Simulation summary

Cd7S5SeTe (R3m), at 3 GPa by r²SCAN -> theoretical band gap 0.0 eV
La2NiCuSi4 (Amm2) by r²SCAN -> volume per atom 18 Å^3/atom
ZnS (P3m1), -0.8% biaxial strain in the (11-20) plane by HSE06 -> theoretical direct band gap 3.430 eV [experimental value: unstrained ZnS (cubic, F-43m): band gap = 3.68 eV (298 K)]
Cu7InO4 (C2/m, #12) by PBEsol -> formation energy from the elements -0.4 eV/atom
Sn2AlNi9 (P4/mmm, #123) by PBEsol -> near-Fermi-level density of states (DOS, window half-width ≈ 0.4 eV) 0.958 states/eV per atom
URh2Ge2 (I4/mmm) by HSE06 -> theoretical band gap 0.0 eV [experimental value: URh2Ge2 (phase not stated): band gap = 0 eV (a metal, no gap)]
Mo2NbTe6 (C2/m), on the lattice of Mo2VTe6 by optB88-vdW -> net spin moment 0.0 μ_B/atom
Pt3SSe2Te3 (P3m1, #156) by r²SCAN+rVV10 -> lattice constant a 3.869 Å, c-axis lattice parameter 15.79 Å, density 9.392 g/cc, ⟨d_NN⟩ 2.582 Å
GaAlSr6O2 (P4/mmm, #123), P4/mmm site ordering, fraction of unlike pairs = 67% by HSE06 -> near-Fermi-level density of states (DOS, window half-width ≈ 0.4 eV) 0.592 states/eV per atom
AlIn5P6 (Pm, #6), biaxial ε_∥ = +2.25%, (010) plane by MACE-MPA-0 (machine-learned potential) -> strain energy 10.58 meV/atom, mean in-plane normal stress in the tension-positive convention 2.890 GPa
Cr6V7 (R-3m, #166), biaxial ε_∥ = +3%, (0001) plane by r²SCAN (remark: doubtful: the average over energy may be far from the value at the Fermi level itself, and can even change the other way) -> near-Fermi-level density of states (DOS, window half-width ≈ 0.4 eV) 0.936 states/eV per atom
Cs3TeO3F3 (R3) by PBEsol -> conduction-band effective mass 0.66 m_0